* CaSeO4 [I41/a]: DFT-PBEsol average volume per atom 12.3 Å³ per atom
* Cu4I3Cl [P-43m, #215]: r2SCAN+D3(BJ) harmonic mean of the directional hole effective masses 0.541 m_e